PBE run on InGa₃P₂Sb₂ (R3m, No. 160) finished: heat of formation = -0.21 eV atom⁻¹
PET-OMAD-S+D3(BJ) (machine-learned potential) run on ordered WSe₁.₇₅Te₀.₂₅ (P3m1, No. 156) finished: cell volume per atom = 19.3 Å³ per atom